We ran PBEsol+DMFT on Ti2MnRu3 (P4/mmm, No. 123) and found that its maximum dynamically screened moment of a d shell in the paramagnetic state is 3.379 μ_B and its maximum short-time (τ = 0) d-shell moment is 3.595 μ_B.